Q: What does rSCAN give for Rb2TaSI5 (I4mm)?
A: The computed electronic band gap is 1.2 eV.

Task: estimate the WC result for ordered Sc₀.₅Ga₀.₅N (R3̄m) (+2.4% uniaxial strain along [11-20], other dimensions held).
Answer: computed electronic band gap 1.3 eV